LAK on r2SCAN geometries run on a-InGaO (In:Ga = 1:5), O atom (bonded to 2 In and 1 Ga; 3.66 Å from the defect) at interstitial H (charge +1; as a hydroxyl; nearest metals Ga at 2.3 Å, Ga at 2.5 Å, In at 2.5 Å, Ga at 2.6 Å and Ga at 3.0 Å) (remark: such values missed their lab check; a learned potential made the glass) finished: oxygen-17 quadrupolar coupling C_Q = 4.74 MHz
r²SCAN run on a-GaZnO (Ga:Zn = 1:1), O atom (bonded to 1 Ga and 3 Zn; 3.27 Å from the defect) at an O vacancy (charge +2; the missing O was bonded to 2 Ga and 2 Zn; nearest metals Ga at 1.8 Å, Ga at 2.0 Å, Zn at 2.1 Å, Zn at 2.6 Å and Zn at 3.4 Å) (remark: such values missed their lab check; a learned potential made the glass) finished: oxygen-17 quadrupolar coupling C_Q = 2.09 MHz, electric field gradient asymmetry parameter = 0.54
LAK on r2SCAN geometries run on amorphous In-Ga oxide (In:Ga = 2:1), O atom (bonded to 2 In and 1 Ga; 3.26 Å from the defect) at an O vacancy holding one H (charge -1; as H on metal; the missing O was bonded to 1 In and 2 Ga; nearest metals In at 1.5 Å, Ga at 2.1 Å, Ga at 2.1 Å, In at 3.2 Å and Ga at 3.4 Å) (remark: such values missed their lab check; a learned potential made the glass; the structure isn't a minimum in HSE06; it may ionize in a larger cell; metals trap two of the electrons, and in HSE06 such forms are almost never as stable as charge +1) finished: oxygen-17 quadrupolar coupling C_Q = 4.89 MHz
r²SCAN run on amorphous In-Ga-Zn-O (In:Ga:Zn = 1:4:1), O atom (bonded to 1 In and 2 Ga; 2.59 Å from the defect) at an O vacancy holding one H (charge -1; as H on metal; the missing O was bonded to 1 In and 2 Ga; nearest metals In at 1.8 Å, Ga at 1.8 Å, Ga at 2.4 Å, Ga at 3.2 Å and Ga at 3.3 Å) (remark: such values missed their lab check; a learned potential made the glass; metals trap two of the electrons, and in HSE06 such forms are almost never as stable as charge +1) finished: oxygen-17 quadrupolar coupling C_Q = 5.86 MHz, electric field gradient asymmetry parameter = 0.08